First-principles data

rock-salt SrS by RPBE => NAC-corrected ω_max at Γ 270 cm^-1, zone-center LO phonon frequency 270 cm^-1 [lab value: zone-centre LO phonon 282 cm⁻¹]
rock-salt KCl (Fm-3m) by revPBE+D3 => NAC-corrected ω_max at Γ 207 cm^-1, zone-center LO phonon frequency 207 cm^-1 [lab value: zone-centre LO phonon 214 cm⁻¹ (infrared reflectivity oscillator fit)]
corundum-type Cr2O3 by HSE06 => NAC-corrected ω_max at Γ 754 cm^-1
LaVO4 (P21/c) by HSE06 => NAC-corrected ω_max at Γ 967 cm^-1
rock-salt NaBr by PBE => NAC-corrected ω_max at Γ 195 cm^-1, zone-center LO phonon frequency 195 cm^-1 [lab value: zone-centre LO phonon 209 cm⁻¹ (infrared reflectivity oscillator fit)]
fluorite CeO2 by r2SCAN0 => NAC-corrected ω_max at Γ 605 cm^-1, zone-center LO phonon frequency 605 cm^-1 [lab value: zone-centre LO phonon 585 cm⁻¹ (F1u mode)]
ilmenite MgTiO3 by r2SCAN => NAC-corrected ω_max at Γ 815 cm^-1
europium palladium silicide EuPd2Si2 (I4/mmm) by HSE06 (remark: the same as without the splitting, since it is a metal in HSE06) => NAC-corrected ω_max at Γ 331 cm^-1
potassium niobium oxide KNb3O8 (Cmcm) by HSE06+D3 => NAC-corrected ω_max at Γ 1045 cm^-1
perovskite KCoF3 by r2SCAN+rVV10 (remark: with PBEsol+U's ε∞) => NAC-corrected ω_max at Γ 533 cm^-1
arcanite (K2SO4) by PBE => NAC-corrected ω_max at Γ 1139 cm^-1
ilmenite-type NiTiO3 by PBEsol+U, on the crystal relaxed again in that, with a U of 6.2 eV on Ni => NAC-corrected ω_max at Γ 760 cm^-1